First-principles data

1. PtMgPr2O6 (P21/c, no. 14): r2SCAN electrons per atom (filled shells, Pr 5d) 1.2, band centre from the valence band top (filled shells, Pr 5d) -3.45 eV, electrons per atom (filled shells, Pt 5d) 7.6, band centre from the valence band top (filled shells, Pt 5d) -3.76 eV, electrons per atom (filled shells, O 2p) 5.0, band centre from the valence band top (filled shells, O 2p) -3.04 eV
2. GaCu4Pt (P-3m1, no. 164): r2SCAN mean Bader basin volume (Pt) 18.3 Å³, mean Bader basin volume (Cu) 11.4 Å³, mean Bader basin volume (Ga) 12.1 Å³
3. Sn6FeSc2 (Cmmm, no. 65): r2SCAN states at the Fermi level per eV per atom of its element (Sc 3d) 0.57, states at the Fermi level per eV per atom of its element (Fe 3d) 0.41, states at the Fermi level per eV per atom of its element (Sn 5s) 0.030, states at the Fermi level per eV per atom of its element (Sn 5p) 0.22
4. PuYCl6 (C2, no. 5): r2SCAN+rVV10 nearest neighbours (Y–Cl) 2.63 Å, nearest neighbours (Pu–Cl) 2.72 Å